First-principles data

crystal & symmetry & system & expt. & theory & result \\
\hline
AlInGaBAs$_{4}$ & Pm & at p = 1.5 GPa & - & DFT-r2SCAN & wavenumber of the lowest-lying optical phonon at the Brillouin zone centre (negative if imaginary) 58.41 cm⁻¹ \\
Sc$_{2}$HfN & Immm & -1.2% (001) biaxial strain & - & PET-OMat-S (machine-learned potential) & wavenumber of the lowest-lying optical phonon at the Brillouin zone centre (negative if imaginary) 157.1 cm⁻¹ \\
Zr2CO & R-3m & at 2 GPa & - & MS0 & electronic density of states near the Fermi level (within about 0.2 eV) 0.271 states/eV per atom; average band velocity magnitude at E$_{F}$ 6.783 10⁵ m/s \\
TaVN$_{2}$ & Pmma & - & - & HSE12+SOC & electronic density of states near the Fermi level (within about 0.2 eV) 0.144 states/eV per atom \\
CaSiPAs & I2$_{1}$2$_{1}$2$_{1}$ & - & - & r2SCANh & theoretical direct band gap 2.265 eV \\
mercury(II) selenide & Pnma & (100) biaxial strain, ε$_{∥}$ = -2.25%, ε$_{⊥}$ = 0 & unstrained HgSe (F-43m): band gap 0.0 eV (zero-gap material) & MS0 & theoretical direct band gap 0.285 eV \\
BaLa2SnO6 & R3 & -1.5% uniaxial strain along [0001] & - & DFT-PBEsol & static ε$_{r}$ 19 \\
AgInSnTe$_{3}$Se & P1 & - & - & WC & average volume per atom 32 Å³ per atom \\